Calculated properties

NaCl (table salt) (Fm-3m), sheared along [1-10] on (110), cell otherwise free to relax; RPBE; true shear stress (at 1.4% shear strain): 0.17 GPa; true shear stress (at 3.5% shear strain): 0.43 GPa; true shear stress (at 7% shear strain): 0.81 GPa; true shear stress (at 10.5% shear strain): 1.12 GPa; true shear stress (at 14% shear strain): 1.33 GPa
NbAl3 (I4/mmm), D022 structure, in shear on (010) along [100], other stresses relaxed; PBEsol; true shear stress (at 21% shear strain): 23.5 GPa; true shear stress (at 24.5% shear strain): 24.9 GPa; true shear stress (at 26% shear strain): 25.0 GPa; true shear stress (at 28% shear strain): 24.8 GPa; true shear stress (at 31.5% shear strain): 22.9 GPa
InAs (indium(III) arsenide) (F-43m), sheared along [-1-12] on (111), cell otherwise free to relax; PBEsol; true shear stress (at 35% shear strain): 5.31 GPa
In$_{2}$O$_{3}$ (indium sesquioxide) (Ia-3), bixbyite structure, shear on (011) along [1-11], other stress components relaxed; PBEsol; true shear stress (at 21% shear strain): 11.2 GPa; true shear stress (at 24.5% shear strain): 11.9 GPa; true shear stress (at 28% shear strain): 11.6 GPa
TaC (Fm-3m), in shear on (110) along [1-10], other stresses relaxed; PBEsol; true shear stress (at 1.4% shear strain): 4.84 GPa; true shear stress (at 3.5% shear strain): 11.6 GPa; true shear stress (at 7% shear strain): 21.6 GPa
SiC (carborundum) (P6$_{3}$mc), 6H, relaxed (pure) shear in the (0001)[1-100] system; r²SCAN; true shear stress (at 21% shear strain): 29.8 GPa; true shear stress (at 24.5% shear strain): 32.2 GPa; true shear stress (at 26.2% shear strain): 32.9 GPa; true shear stress (at 26.7% shear strain): 32.9 GPa